First-principles data

| compound | symmetry | theory | volume [A^3/atom] |
|---|---|---|---|
| SnGe₃ | P2/m, monoclinic | PET-OMat-S (machine-learned potential) | 27.1 |